Y2Ni3PCl in R3m by PBE -> atomic volume 18 A^3/atom
trigonal tantalum tungsten nitride (TaWN2) in P3m1, no. 156, ε_biax = +1.6% in the (0001) plane by LDA (VWN) -> DOS within ~0.2 eV of EF 0.631 states/eV per atom
hexagonal intermetallic HfTaFe4 in P63mc, no. 186, ε_biax = +0.75% in the (0001) plane by PBE -> total magnetic moment per atom 1.0 μB per atom
trigonal indium hafnium titanium silicide (In2HfTiSi2) in P-3m1, no. 164 by SevenNet-0 (machine-learned potential) -> min. optical phonon freq. at Γ (imag. as negative) 18.11 cm-1
monoclinic Ge3 Si5 V2 W2 in Pm, no. 6 by LDA (remark: doubtful: it includes the strain energy of another functional's geometry) -> ΔHf -0.3 eV per atom
cubic lithium lead bromide (LiPbBr3) in Pm-3m, no. 221 by PBEsol -> elastic stiffness coefficient c44 1.64 GPa, VRH Poisson's ratio 0.362
tetragonal Ge3 Si2 Sn1 in I-4m2, no. 119 by WC (remark: doubtful: the gap is so narrow that the bands may be inverted) -> mh* (harmonic average over directions) 0.062 m_0
trigonal gallium aluminum phosphide (GaAlP2) in P3m1, no. 156, [0001] axis strained uniaxially by -0.8% by GFN1-xTB (tight binding) -> min. optical phonon freq. at Γ (imag. as negative) 80.43 cm-1
rhombohedral Al1 In1 P1 Sb1 in R3m, no. 160, [11-20] axis strained uniaxially by +2% by MACE-MPA-0+D3(BJ) (machine-learned potential) -> E_strain 2.312 meV atom⁻¹, uniaxial stress (tension positive) 1.360 GPa
hexagonal zirconium arsenide (Zr3As) in P63/mmc, no. 194 by PBEsol -> DOS within ~0.2 eV of EF 1.056 states/eV per atom
monoclinic hafnium zirconium nitride (Hf5ZrN6) in C2/m, no. 12, ε_biax = -2% in the (001) plane by PBEsol -> atomic volume 11 A^3/atom
cubic perovskite AlBiO3 in Pm-3m, no. 221, at a pressure of 2.5 GPa by PBE -> atomic volume 11 A^3/atom